With r2SCAN meta-GGA, we obtain for CaSn4 [Cmcm] a bulk modulus of 47 GPa. Calculations on lithium indium sulfide [P3m1] with r2SCAN meta-GGA yield a bulk modulus of 53 GPa. Calculations on N2Y3 [R-3m] with r²SCAN+rVV10 yield a bulk modulus of 103 GPa. With r2SCAN meta-GGA, we obtain for Ba4Co2N4Sr [P21/c] a bulk modulus of 44 GPa. With r2SCAN meta-GGA, we obtain for MnFeSi2 [P21] a bulk modulus of 199 GPa. Calculations on AcGaN2 [P212121] with r2SCAN meta-GGA yield a bulk modulus of 134 GPa. Calculations on MoO9Te3 [P31c] with DFT (PBEsol) yield a bulk modulus of 48 GPa. With r2SCAN meta-GGA, we obtain for Mg3Mo3N10W2 [P63/mmc] a bulk modulus of 291 GPa. With DFT (PBEsol), we obtain for C3SiTi4 MAX phase a bulk modulus of 210 GPa. Calculations on AlSiP [P3m1] with r²SCAN+rVV10 yield a bulk modulus of 92 GPa. Calculations on TcTi2V [Fm-3m] with r2SCAN meta-GGA yield a bulk modulus of 168 GPa. Calculations on V3Fe2SiN [Fd-3m] with r2SCAN meta-GGA yield a bulk modulus of 219 GPa. With r2SCAN meta-GGA, we obtain for CoNi3P8 [R-3] a bulk modulus of 158 GPa. With r²SCAN+U, we obtain for CuMnO6Pt2 [Cmmm] a bulk modulus of 209 GPa. With r²SCAN+rVV10, we obtain for As2InSn7 [P1] a bulk modulus of 35 GPa. With r²SCAN+rVV10, we obtain for Al6Sb4Te3 [Cc] a bulk modulus of 42 GPa. With r2SCAN meta-GGA, we obtain for Ca2MoRe2O12 [C2/c] a bulk modulus of 42 GPa. Calculations on tricesium phosphate [Pnma] with r2SCAN meta-GGA yield a bulk modulus of 31 GPa. Calculations on Al2DyNi [Cmcm] with r²SCAN+rVV10 yield a bulk modulus of 101 GPa. Calculations on Sc2Sn3Te6 [C2/m] with r²SCAN+rVV10 yield a bulk modulus of 45 GPa. With r2SCAN meta-GGA, we obtain for Al14SiTa2Zn3 [C2/m] a bulk modulus of 106 GPa. With r2SCAN meta-GGA, we obtain for BIr3Sc [P-6m2] a bulk modulus of 256 GPa. Calculations on AcBaO6ScZr [C2/m] with DFT-LDA yield a bulk modulus of 171 GPa. With r2SCAN meta-GGA, we obtain for Si2C5 [Pna21] a bulk modulus of 54 GPa. With r2SCAN meta-GGA, we obtain for Ca2TiNbO6 [P21/c] a bulk modulus of 182 GPa. With r²SCAN+U, we obtain for O4SrV2 [C2221] a bulk modulus of 167 GPa. With r²SCAN+rVV10, we obtain for barium orthothiosilicate [Pnma] a bulk modulus of 42 GPa. With r²SCAN+rVV10, we obtain for Sr2PtAs2 [Cmc21] a bulk modulus of 64 GPa. Calculations on PtSnZn [F-43m] with r2SCAN meta-GGA yield a bulk modulus of 123 GPa. Calculations on NdYIn2O6 [P31m] with r²SCAN+rVV10 yield a bulk modulus of 156 GPa. With r2SCAN meta-GGA, we obtain for Nb3O6Sc [P6322] a bulk modulus of 183 GPa. With r2SCAN meta-GGA, we obtain for CaH6Ni2Sr [P4/nmm] a bulk modulus of 77 GPa.